Computed values

Compound	Space group	Case	Functional	Unit-cell edge length c [Å]	ρ [g/cc]	Mean nearest-neighbour distance [Å]	Distance from titanium to the closest atom in its first coordination shell [Å]	Maximum distance from Ti to its first-shell neighbors [Å]	Strain perpendicular to the (11-20) plane [%]	expt.
ilmenite-type zinc metatitanate	R-3	(11-20)-plane biaxial strain: -1.2%	DFT (PBEsol)	13.66	5.304	1.893	1.861	2.075	1.072	unstrained ZnTiO3 (R-3): density = 5.16 g/cm³; unstrained ZnTiO3 (ilmenite, R-3): a = 5.08, c = 13.933 Å